Calculated properties

## Co8Si2VGe [Pm]
PET-OMat-S (machine-learned potential) results
V/N: 11 Å3/atom

## sodium chromate (Na2CrO4) [Cmcm], N(O) (3-fold site), 12.5% N doping
r²SCAN results
remark: doubtful
atomic volume change ΔΩ/Ω0: 1.435 %

## ordered PbS0.5Se0.25Te0.25 [P-1], neutral S(Se), relative to the pure elements, supercell of 32 atoms
LDA results
remark: doubtful
defect formation energy: -0.1 eV

## intermetallic LaCu2 [P6/mmm], (11-20) surface plane, film 4.3 angstroms in thickness
PBE+D4 results
vacuum work function: 3.6 eV

## intermetallic SnAl2 [P6_222], (11-20) surface plane, film 11.2 angstroms in thickness
GGA-PBEsol results
surface energy σ: 0.6 J/m²

## WSTe [P-3m1], two-dimensional crystal, 3-layer slab
PW91 results
calculated Eg: 0.4 eV

## Cd3Se2S [Cmc2_1]
Stillinger-Weber (force field) results
V/N: 27 Å3/atom

## intermetallic Ag2PdSn [Pmn2_1]
PET-MAD-S 1.6 (machine-learned potential) results
wavenumber of the lowest-lying optical phonon at the Brillouin zone centre (negative if imaginary): 58.69 1/cm